Simulation summary

compound & case & method & remark & vertical charge transition level above the VBM of amorphous In$_2$O$_3$ (charge +1 → 0) [eV] & reorganisation energy released in charge state 0 after vertical charge transition from +1 [eV] & mass-weighted structural difference between the equilibrium geometries in charge states +1 and 0 [amu^½ Å] \\
\hline
interstitial O near the interface of amorphous HfO2 on amorphous In2O3 & 2.3 Å into the amorphous In2O3 from interface 2, bonded to 1 In + 1 O at charge +2, bonded to 3 In at charge -2 & HSE06 & one site in one model; the glass itself may hold the carrier; not converged with the cell's size; this method missed its lab check; includes rebonding & 3.03 & 1.62 & 12.6 \\